Calculated properties

InHgPt in R3m by PET-MAD-S 1.6 (machine-learned potential) (remark: doubtful) → volume 22.3 A^3/atom
rock-salt SrTe in Fm-3m by PBEsol (remark: without LO-TO splitting) → highest optical phonon frequency at Γ 119 cm-1